With HSE, we obtain for the (B_Si–O_i) defect complex in zinc-blende SiGe (alloy with ordered site occupancies, energetically preferred defect structure taken separately for each charge) (remark: not checked against measurements) a relaxation volume in charge state -1 with the Fermi level at the valence band maximum of -4.6 Å3, a relaxation volume (charge state -1, electron reservoir at the CBM) of -1.8 Å3, a min. slope of formation energy vs. (001) biaxial tensile strain across orientational variants of the defect, q = -1, E_F = VBM of 22 meV/%, a maximum dE_f/dε over defect orientations for biaxial tensile strain in the (001) plane, q = -1, E_F at the VBM of 37 meV/%, a strain derivative of the defect formation energy for uniaxial stress along [110] (tensile strain positive), charge state -1, E_F at the VBM, minimum over defect orientations of -41 meV/% and a max. dE_f/dε over orientations (uniaxial stress ∥ [110], tensile ε > 0, q = -1, E_F = E_VBM) of 65 meV/%. Calculations on the gas-phase reaction Sn(OMe)2 → Sn(OMe) + OMe with a collision-limit estimate on ωB97M(2)//PBE0-D3(BJ) (remark: not checked against measurements) yield a log10 of the upper limit to the high-pressure-limit rate constant (s⁻¹) at 200 °C of -19.9, a log10 of the upper limit to the high-pressure-limit rate constant (s⁻¹) at 300 °C of -13.2 and a log10 of the upper limit to the high-pressure-limit rate constant (s⁻¹) at 400 °C of -8.5. With HSE06 on r2SCAN geometries, we obtain for an O atom (bonded to 1 In, 2 Ga and 1 Zn at 1.90 to 2.32 Å) in amorphous indium gallium zinc oxide with an atomic ratio of In:Ga:Zn = 1:4:1 (melt-quench model no. 1, without defects) (remark: such values missed their lab check; a learned potential made the glass) a ¹⁷O quadrupole coupling C_Q (eQV_zz/h) of 4.21 MHz. Calculations on a Zn atom (bonded to 4 O; 3.24 Å from the defect) at interstitial H (charge -1; as a hydroxyl; nearest metals Zn at 2.6 Å, In at 2.7 Å, Ga at 2.7 Å, Zn at 2.8 Å and Ga at 2.9 Å) in low-density amorphous structure of InGaZnO4 at 4.75 grams per cubic centimetre with HSE06 on r2SCAN geometries (remark: such values missed their lab check; a learned potential made the glass; metals trap two of the electrons, and in HSE06 such forms are almost never as stable as charge +1; includes a lasting rearrangement of the glass) yield an electric quadrupole interaction constant C_Q(⁶⁷Zn) of 30.2 MHz.